{"compound": "α-quartz SiO2(0001) with 9.7 F per nm²", "system": "etch step (*O)2SiF2 + CF3(g) → (*O)SiF2(CF3) + *O• (CF3• breaking the Si-O back bond, from the Si side), 1.44 nm² cell", "method": "RPBE//r2SCAN+rVV10", "remark": "not checked against measurements", "energy of adsorption before the reaction step (negative if bound) [eV]": 0.18, "reaction energy from the separated reactants to the product [eV]": 2.89}